Simulation summary

HSE06 predicts that a neutral Rh-on-Te antisite in a sheet of GeRhTe3 (30 atoms per supercell) (remark: doubtful: a missing or small moment may come from starting with too little spin, or none) has a vacuum work function of 5.42 eV. PBEsol gives the (10-10) surface of delafossite CuGaO2 (R-3m) (5.1 Å film) (remark: doubtful) a vacuum work function of 5.19 eV. r²SCAN predicts that the (11-20) surface of RuAgCu2 (#156) (4.0 Å thick film) (remark: doubtful) has a vacuum work function of 4.36 eV. HISS+SOC gives the (11-20) surface of Ta2VC2 (#166) (9.2 Å thick film) a vacuum work function of 3.48 eV. PBEsol gives the (10-10) surface of SrMg2Au4Al (#166) (3.9 Å thick film) a vacuum work function of 3.19 eV. PBEsol predicts that the (010) surface of Rh5Sn (#12) (5.8 Å thick film) has a vacuum work function of 5.01 eV. r2SCAN+SOC gives the (101) surface of Ti3Sb (#140) (4.6 Å thick film) a vacuum work function of 3.71 eV. PBEsol gives the (11-20) surface of InGa4Bi (#191) (11.8 Å thick film) a vacuum work function of 4.18 eV. r²SCAN predicts that the (110) surface of Nb2VW (Fm-3m) (9.0 Å film) has a vacuum work function of 4.64 eV. MS-B86bl predicts that the (110) surface of TiPd2In (#225) (4.5 Å thick film) has a vacuum work function of 4.15 eV. PBEsol gives the (10-10) surface of Mg3TiRh4 (#166) (3.8 Å thick film) a vacuum work function of 3.98 eV. rMS-RPBEl gives the (0001) surface of IrAl3 (#194) (11.6 Å thick film) a vacuum work function of 3.66 eV. optB88-vdW predicts that a (10-10)-oriented slab of Mg3Y3Zn2Al (approximately 13 Å thick, indexed in the ordered unit cell, with La on the outermost Y sites) (remark: doubtful: the cells may differ in a second way, such as a distortion that only some of them made, so their differences needn't come from the stated change) has a vacuum work function of 2.88 eV. optB88-vdW gives the (10-10) surface of V2W7 (#164) (15.2 Å thick film) a vacuum work function of 3.95 eV. HISS predicts that the (100) surface of Y2GaSi2 (Immm) (6.0 Å film) has a vacuum work function of 3.52 eV. BEEF-vdW predicts that the (001) surface of Au5Ag6Zn (#71) (18.1 Å thick film) has a vacuum work function of 4.76 eV. PBEsol predicts that the (101) surface of Ti2Co2Pd (#127) (5.3 Å thick film) has a vacuum work function of 3.96 eV. PBEsol predicts that the (101) surface of ordered NiGa0.8Al0.2 (#123) (8.5 Å thick film) has a vacuum work function of 4.71 eV. PBEsol+SOC gives the (101) surface of MnAl (#141) (6.6 Å thick film) a vacuum work function of 4.08 eV. vdW-DF-C09 predicts that a (100) film of BaSrAu4 (about 7 Å thick ({11-20} on the underlying hexagonal axes), with Ni for the outermost Au) has a vacuum work function of 2.48 eV. HSE06 gives the (110) surface of HfIrCuAl (#216) (6.6 Å thick film) a vacuum work function of 4.09 eV. r2SCAN+rVV10 predicts that a Ge dopant on a Sb site in a sheet of ScSbSe3 (1/4 substitution) (remark: doubtful) has a vacuum work function of 5.88 eV. HSE06 predicts that a (100)-oriented slab of TaWMo (approx. thickness 13 Å, Nb instead of the outermost Mo) has a vacuum work function of 4.12 eV. r2SCAN+SOC predicts that the (100) surface of Hf2PdCu2 (P4/mbm) (13.6 Å film) has a vacuum work function of 3.77 eV.